## zinc-blende SiGe (space group F4̄3m), substitutional manganese impurity at the silicon site, an ordered alloy, charge -1, spin 2, about Cs symmetry, nucleus: Ge with 3 Si at 2.37 to 2.39 Å and 1 Mn at 2.52 Å, 2.52 Å from the atom with the most spin
HSE06 results
remark: may be spin-contaminated; the isotropic part lacks core polarization
⁷³Ge A-tensor principal component with the smallest absolute value: 11.6 MHz
intermediate-magnitude principal value of the ⁷³Ge hyperfine tensor: 11.7 MHz
germanium-73 hyperfine interaction along the principal axis of strongest coupling: 22.0 MHz